DFT results

At the r2SCAN level, monoclinic Al3Cu7 in C2/m shows an a-axis lattice constant of 13.24 Å, a unit cell dimension b of 3.757 Å, a c-axis length of 5.116 Å, a D_calc of 7.129 g/cm^3, a mean nearest-neighbour (NN) spacing of 2.531 Å and an interaxial angle β in the conventional cell of 105.8 degrees.
According to r2SCAN+rVV10, Ti_Hg in cinnabar-type HgO (1 in 12) has an a-axis lattice constant of 3.612 Å, a c-axis length of 8.671 Å, a ⟨d⟩ from the doped site to its 2 NNs of 1.776 Å and a change in average atomic volume of 2.664 %.
According to r2SCAN, tetragonal Pt4CaSi2 in P4_2/mnm has an a-axis lattice constant of 7.798 Å and a c-axis length of 3.781 Å.
According to r2SCAN, Pb_Ag in tetragonal SnAg2MgS4 in P-42m (1 in 8) has an a-axis lattice constant of 5.665 Å, a c-axis length of 6.126 Å, a ⟨d⟩ from the doped site to its 4 NNs of 2.810 Å and a change in average atomic volume of 2.951 %.
According to r2SCAN, C substituting for Si in Cu2ZnSiS4 in Pmn21 (1 in 4) has an a-axis lattice constant of 7.236 Å, a unit cell dimension b of 6.345 Å, a c-axis length of 6.054 Å, a ⟨d⟩ from the doped site to its 4 NNs of 1.885 Å and a change in average atomic volume of -3.033 %.
At the HSE06 level, S_O (next to 1 Bi and 2 Mg) in monoclinic Bi2MgO4 in C2/m (1 in 16) shows an a-axis lattice constant of 10.77 Å, a unit cell dimension b of 3.463 Å, a c-axis length of 6.725 Å, a ⟨d⟩ from the doped site to its 3 NNs of 2.634 Å and a change in average atomic volume of 4.185 %.
According to PBEsol, P_Te (site 2 of 5) in monoclinic Cd2Pb5Se2Te5 in Cm (1 in 15) has an a-axis lattice constant of 7.620 Å, a unit cell dimension b of 4.347 Å, a c-axis length of 25.13 Å, a ⟨d⟩ from the doped site to its 6 NNs of 2.802 Å and a change in average atomic volume of -1.386 %.
At the PBEsol level, Pb substituting for Bi (6-fold site) in MnBi2Te4 in P-1 (1 in 8) (remark: not the ground state) shows an a-axis lattice constant of 4.267 Å, a unit cell dimension b of 7.300 Å, a c-axis length of 14.48 Å, a ⟨d⟩ from the doped site to its 6 NNs of 3.172 Å and a change in average atomic volume of -0.751 %.
At the r2SCAN level, Fe_Be in B3 BeSe (1 in 27) shows an a-axis lattice constant of 5.188 Å, a ⟨d⟩ from the doped site to its 4 NNs of 2.390 Å and a change in average atomic volume of 1.189 %.
According to r2SCAN, monoclinic In2Au3Pd4 in C2/m has an a-axis lattice constant of 8.489 Å, a unit cell dimension b of 4.228 Å, a c-axis length of 8.576 Å, a D_calc of 13.67 g/cm^3, a mean nearest-neighbour (NN) spacing of 2.776 Å and an interaxial angle β in the conventional cell of 100.4 degrees.
At the r2SCAN level, YTiNbIr2 in I-4m2 shows an a-axis lattice constant of 4.344 Å and a c-axis length of 10.51 Å.
At the r2SCAN level, Ba2La2ZnW2O12 in R-3 shows an a-axis lattice constant of 5.697 Å and a c-axis length of 27.47 Å.
According to r2SCAN, Bi substituting for Se (site 2 of 2) in RbSe in P31m (1 in 18) has an a-axis lattice constant of 9.406 Å, a c-axis length of 6.288 Å, an average distance from the dopant site to its nearest neighbor of 2.688 Å and a change in average atomic volume of 1.896 %.
At the r2SCAN level, Pb_Sn (site 2 of 3) in hexagonal Sn6Mn6Lu in P6/mmm (1 in 18) shows an a-axis lattice constant of 5.660 Å, a c-axis length of 9.173 Å, a ⟨d⟩ from the doped site to its 6 NNs of 2.886 Å and a change in average atomic volume of 0.841 %.
At the r2SCAN level, hexagonal AlCrLa3S7 in P6_3 shows an a-axis lattice constant of 10.24 Å and a c-axis length of 6.060 Å.
According to r2SCAN, P_N in tetragonal Al2GaInN4 in P-42c (1 in 16) has an a-axis lattice constant of 4.637 Å, a c-axis length of 9.133 Å, a ⟨d⟩ from the doped site to its 4 NNs of 2.249 Å and a change in average atomic volume of 4.156 %.